hydroxylated α-cristobalite SiO2(101) (single silanols, 4.9 OH/nm²), band of the O-H stretch of OH bonded to Si (2 modes per cell) at the reacting site before the step O-H* + Mo(NtBu)2(NMe2)2 → O-Mo(NtBu)2(NMe2)* + HNMe2, 1.6 nm² surface cell; r²SCAN+rVV10 (remark: not checked against measurements); infrared intensity (per cell, field normal to the surface): 7.8 km/mol
t-HfO2 (P42/nmc) with 6.25% N on the anion sites and 3.12% compensating O vacancies (per O site), unstrained Hf32O58N4 supercell; r²SCAN+rVV10 (remark: this method missed its lab check; the tetragonal cell is distorted, and is tetragonal only on average); mean static permittivity (at fixed strain): 31.6; lowest principal static permittivity (at fixed strain): 21.3; middle principal static permittivity (at fixed strain): 33.6; highest principal static permittivity (at fixed strain): 39.9
amorphous Al2O3 with 7.2 OH per nm², reaction O-H* + MoCl5 → O-MoCl4* + HCl at a full inhibitor layer of acetic acid (bound by AcOH + OH* → C2H3O2* + H2O; 5.4 per nm²), 1.11 nm² cell, gas at 10 Pa; transition-state theory on rev-vdW-DF2//r²SCAN+rVV10 (remark: not checked against measurements; a higher saddle may lie on the way; a surface atom is drawn up, over an unknown barrier; an unconfirmed saddle; one patch of a glass that a learned potential made; other bonds change too; the reference layer relaxed to a lower form; the slab has a lower form; with estimated vibrations); Arrhenius activation energy of the reaction from the adsorbed state (400 °C): 2.72 eV; log10 of the rate constant of the reaction from the adsorbed state in s⁻¹ (400 °C): -7.2; log10 of the reaction probability per collision (400 °C): -20.3
boron nitride (BN) (F-43m), Sb incorporated on the B sublattice; DD-RSH-CAM; emission width at 300 K (hole capture at charge +1): 0.79 eV
WCl adsorbed on the W(110) surface; RPBE//rev-vdW-DF2 (remark: the same calculation in rev-vdW-DF2 missed its lab check; some starts fell apart, so it may be short-lived); formation energy (against W(s), HCl(g) and H2(g)): -0.59 eV
padmaite (BiPdSe), cell and coordinates from the r²SCAN meta-GGA; r²SCAN+SOC; product ρλ of resistivity and mean free path (constant mean free path): 27.2 ×10⁻¹⁶ Ω m²
gaseous Rh(SiH3)(CO)4⁺, doublet, cation of: tetracarbonyl(silyl)rhodium; ωB97X-D3(BJ); largest C-Rh-Si angle: 172 degrees
ligand-exchange equilibrium [Si(C3H2O4)(OH)3]⁻ + C3H4O4 ⇌ [Si(C3H2O4)2(OH)(H2O)]⁻ + H2O in water, ligand, in any protonation state: malonate; ωB97M-V/SMD//B3LYP-D4 with 12 explicit outer waters (remark: not checked against measurements, and ωB97M-V/SMD's mean absolute error on binding constants is 1.8 log units); log10 of the equilibrium constant at 25 °C: 2.9; standard Gibbs energy of reaction at 25 °C: -16.5 kJ/mol
Gd-doped polar orthorhombic Hf0.5Zr0.5O2 (Pca2₁) with Gd on 6.25% of cation sites and charge-compensating vacancies on 1.56% of O sites, (111) epitaxial film, biaxial strain of -1%, alloy modelled by one Hf15Zr15Gd2O63 SQS, spatially uniform switching by oxygen transit through the metal planes, via Pbcm; HSE06 on r²SCAN+rVV10 geometries (remark: 4f levels left out); calculated band gap (at the transition state): 4.91 eV
electron-attachment-induced cleavage of vapor-phase WI2 into neutral WI and the atomic iodine anion; r²SCAN-D4//ωB97X-D3(BJ) (remark: not checked against measurements); thermochemical threshold energy at 0 K: 0.21 eV
splitting of an adsorbed CCCC molecule into 2 C2 adspecies on Ir(211); r²SCAN+rVV10//rev-vdW-DF2 (remark: not checked against measurements); reaction energy (each species adsorbed separately): -1.16 eV
a-In–Ga–Zn–O with cation ratio In:Ga:Zn = 2:1:1, Zn atom (bonded to 5 O; 3.73 Å from the defect) at an O vacancy (charge +2; the missing O was bonded to 2 Ga and 1 Zn; nearest metals Zn at 2.0 Å, Ga at 2.2 Å, Ga at 2.3 Å, Ga at 2.5 Å and Ga at 3.3 Å); DFT (r2SCAN) (remark: not checked against measurements; a learned potential made the glass; without the cell's charged background, about 0.2 eV higher per unit of positive charge; with the core hole its sign may differ); initial-state Zn 1s binding-energy shift (relative to its element's mean in the defect-free film): 0.11 eV; initial-state Zn 1s binding-energy shift (relative to the same atom without the defect): -0.04 eV
silicon (Si), pair made of Ga on a lattice site and Fe at an interstitial site, charge +1, spin 2, about Cs symmetry, nucleus: Si with 4 Si at 2.35 to 2.36 Å, 4.8 Å from the atom with the most spin, mean of 2 alike; DD-PBE0 on HSE06 geometries; net spin on the atom (in its Voronoi cell): 0.037 electrons
a-InGaZnO4, O atom (bonded to 2 Ga and 1 Zn; 3.32 Å from the defect) at interstitial H (charge +1; as a hydroxyl; nearest metals Zn at 2.3 Å, In at 2.5 Å, Zn at 2.6 Å, Ga at 2.6 Å and Zn at 2.8 Å); HSE06 on r²SCAN geometries (remark: such values missed their lab check; a learned potential made the glass); quadrupole coupling C_Q of ¹⁷O: 5.64 MHz
aluminum nitride (AlN), C at an interstitial site, charge -2, atom: N with 1 C at 1.54 Å and 3 Al at 1.76 to 1.90 Å, 1.5 Å from the defect; HSE06 ΔSCF on r²SCAN geometries (remark: such values missed their lab check); core-level N 1s binding-energy shift (relative to the perfect crystal): -2.24 eV
Ge-substituted InP (F-43m, P-site dopant fraction 6.25%, dopant concentration 1.2×10²¹ cm⁻³), regular array of uncharged dopant atoms, r2SCAN+rVV10-optimized cell of the undoped host, spin-orbit effects omitted; LAK on r²SCAN geometries (remark: not checked against measurements); Fermi level below the valence band edge (undoped host with as many holes in rigid bands): 0.258 eV; density of states at the Fermi level (undoped host with as many holes in rigid bands): 7.5e+21 per eV per cm³
silicon–carbon bond cleavage by the F⁻ ion in water for SiC or SiCO modeled as the cluster Si(OH)3-CH2SiH3, extra explicit waters: 4, etchant: 1 M, mechanism: associative; ωB97M-V/SMD//B3LYP-D4 (remark: this method missed its lab check; the change with temperature is unreliable); Gibbs energy barrier at 80 °C (largest rise from the reactants or any minimum reached first): 147.7 kJ/mol; log10 of the Eyring rate per bond in s⁻¹ (80 °C, 1 mol/L of etchant): -9.0
gas-phase dissociative ionization e⁻ + PhCHO → C7H5O (SMILES O=[C]c1ccccc1) + H⁺ + 2 e⁻, parent molecule: benzaldehyde; B2GP-PLYP-D3(BJ)//ωB97X-D3(BJ) (remark: this method's mean absolute error is over its lab check's limit); thermochemical threshold energy at 0 K: 17.33 eV
monoclinic ZrO2 (P21/c), Al on Zr's site next to a vacancy of O, in its lowest form at each charge; DD-r²SCAN (remark: not checked against measurements); relaxation volume (charge +1, Fermi level at the valence band top): -3.5 Å³; relaxation volume (charge +1, Fermi level at the conduction band bottom): -3.2 Å³; slope of the formation energy with tensile biaxial strain in the (001) plane (charge +1, Fermi level at the valence band top): 176 meV/%; slope of the formation energy with tensile strain under uniaxial stress along [100] (charge +1, Fermi level at the valence band top): 36 meV/%
single Ni atom on freestanding pristine monolayer MoSe2 in the 1H phase; RPBE on r²SCAN+rVV10 geometries (remark: not checked against measurements); barrier to pass through the sheet from where it lands: 1.70 eV
anatase TiO2 with 2 In for Ti and 1 O vacancy in 8 formula units, lowest arrangement found, stress-free; DFT-PBEsol (remark: the same calculation in r2SCAN+rVV10 missed its lab check; the anatase cell is probably only metastable; the anatase cell is partly reconstructed; these methods wrongly put other TiO2 phases below rutile); energy relative to the rutile phase: -12.6 meV per formula unit
adsorbed GeH4 on hydroxylated anatase-TiO2(001), 4.7 terminal OH/nm², molecular adsorption, coverage 0.78 nm⁻²; r²SCAN+rVV10 (remark: not checked against measurements; the real surface's reconstruction is left out); adsorption energy (negative if bound): -0.26 eV
gaseous InF(OH)⁺, cation of: fluoro(hydroxo)indium; ωB97M-V//ωB97X-D3(BJ); ground-state spin multiplicity: 1
gas-phase reaction HF + Si(NH2)(OSiH3)3 → NH3 + SiF(OSiH3)3, second reactant: a molecular model of an amino group on oxide; surface modeled: silicon oxynitride; transition-state theory with Eckart tunneling on PW6B95-D3(BJ)//ωB97X-D3(BJ) (remark: not checked against measurements; overstated, as the saddle lies below the reactants); log10 of the rate constant in cm³ molecule⁻¹ s⁻¹ (100 °C, high-pressure limit): -16.2; log10 of the rate constant in cm³ molecule⁻¹ s⁻¹ (200 °C, high-pressure limit): -15.9; log10 of the rate constant in cm³ molecule⁻¹ s⁻¹ (300 °C, high-pressure limit): -15.6; log10 of the rate constant in cm³ molecule⁻¹ s⁻¹ (400 °C, high-pressure limit): -15.4